Calculated properties

According to GGA-PBEsol, BaSrGa2Ge2 in P4mm, tetragonal has a volume of 26.5 Å³/atom.
According to PBEsol0, RbNiAsF6 in P3, trigonal (in the RbNiSbF6 lattice) has a calculated band gap of 6.11 eV.
According to GGA-PBEsol, PdNi2Ge4 in R-3m, rhombohedral has a volume of 15.0 Å³/atom.
At the PET-OMat-S+D3(BJ) (machine-learned potential) level, Sr4Te2Br3Cl in Cm, monoclinic shows a bulk modulus of 29 GPa.
According to PET-MAD-S 1.6 (machine-learned potential), 4H-SiC in P63mc, hexagonal (ε_biax = +0.5% in the (10-10) plane) has an energy relative to the unstrained cell of 0.746 meV/atom and a mean in-plane stress, positive in tension of 2.392 GPa.
At the r²SCAN+SOC level, TiIrCu2 in P4/mmm, tetragonal shows a density of states within about 0.2 eV of the Fermi level of 0.827 states/eV per atom.
According to r²SCAN, LaAuSe2 in Pnnm, orthorhombic (remark: doubtful) has a hole mass (harmonic mean over directions) of 0.727 m_e.
At the GGA-PBEsol level, Y6ZnAg in I4/mmm, tetragonal shows a volume of 26.9 Å³/atom.
According to rSCAN, L21 Ni2ZnGe has a volume of 11.8 Å³/atom.
At the GGA-PBEsol level, Hg3Al3Sb3SO2 in Cm, monoclinic (remark: doubtful: two programs disagree under PBEsol) shows a calculated band gap of 0.35 eV.
At the SCAN level, ordered Mg0.5Zn0.5O in P-4m2, tetragonal (at p = 4.5 GPa) shows a calculated band gap of 2.56 eV. Experimentally, Mg0.5Zn0.5O (alloy) has a band gap of 4.5 eV (film, metastable solid solution).
At the PET-MAD-S 1.6 (machine-learned potential) level, MgRhSi in P-62m shows a volume of 15.1 Å³/atom.
According to r²SCAN, Zn2STe in P-4m2 (-0.8% uniaxial strain along [001]) has a lattice constant a of 4.091 Å, a lattice constant c of 5.680 Å, a density of 5.074 g/cm³, a mean distance to the nearest neighbour of 2.443 Å, a shortest distance from S to its first shell of neighbours of 2.393 Å and a longest distance from S to its first shell of neighbours of 2.393 Å.
According to HSE06+BSE, K2YO6I in Fm-3m, cubic (ε_biax = +3% in the (001) plane) has a binding energy of the lowest direct exciton of 1.286 eV and a refractive index at 589 nm with excitons of 1.938.
At the AM05 level, Sr2HFCl2 in P-4m2 (remark: doubtful) shows a hole mass (harmonic mean over directions) of 2.416 m_e.
According to PET-MAD-S 1.6 (machine-learned potential), CaGeTe2 in P4/mmm, tetragonal has an elastic constant C44 of 17.19 GPa, a Poisson's ratio (Hill average) of 0.231, a longitudinal speed of sound in a polycrystal of 4.054 km/s, a transverse speed of sound in a polycrystal of 2.399 km/s and an elastic Debye temperature of 254.6 K.